Simulation summary

* SnGeS4 (space group C2/m): r2SCAN+rVV10 stiffness matrix element C11 34.8 GPa, stiffness matrix element C12 18.0 GPa, stiffness matrix element C13 31.4 GPa, stiffness matrix element C22 147 GPa, stiffness matrix element C23 35.3 GPa, stiffness matrix element C33 105 GPa